Calculated properties

Q: What does r²SCAN ΔSCF on r²SCAN+rVV10 geometries give for a surface O atom (bonded to H and 2 Hf; level with the surface's top heavy atom; one of 4 alike) of hydroxylated monoclinic HfO2(001) surface (7.6 bridging OH/nm²) (remark: its lab check passed, but had no case like this)?
A: The vacuum-referenced O 1s core-level binding energy calibrated against one experimental peak is 536.45 eV, the O 1s BE shift from the substrate signal is 1.15 eV, the initial-state O 1s chemical shift referenced to the substrate signal is 0.00 eV and the ΔBE_final(O 1s) vs. substrate peak is 1.15 eV.